Computed values

crystal & symmetry & system & functional & remark & energy of formation [eV] \\
\hline
AsPb3Zr5 & P6_3/mcm, No. 193 & neutral Pb-on-Zr antisite (PbZr) (7-fold site), 36-atom host supercell, chemical potentials taken from the elemental phases & HSE & doubtful: it includes the strain energy of another functional's geometry & 3.12 \\